Compound & Symmetry & Functional & Remark & Result \\
\hline
In2PbI6 & R3 & PET-MAD-S 1.6 (machine-learned potential) & - & modulus of rigidity (Hill average) 4.23 GPa; polycrystalline Young's modulus (Hill) 11.16 GPa; elastic stiffness coefficient c11 15.39 GPa; elastic stiffness coefficient c12 8.88 GPa; elastic stiffness coefficient c13 6.87 GPa; elastic stiffness coefficient c33 16.37 GPa \\
HfSn₂S₅Se & Cm & PET-MAD-S 1.6+D3(BJ) (machine-learned potential) & without LO-TO splitting & highest optical phonon frequency at Γ 340 cm^-1 \\